First-principles data

r²SCAN+rVV10 run on otherwise H-covered Si(001)-2×1, with its top layer of Ge, reaction GeH2C4H9* → GeH3* + CH2C(CH3)2(g) (β-hydride elimination; the group's β H atom goes to the Ge atom that bore the alkyl) at the two atoms of one dimer (Ge-GeH2C4H9 and Ge-H), 2.36 nm² cell finished: post-reaction bond distance R(H-Ge) of the newly formed bond = 1.53 angstrom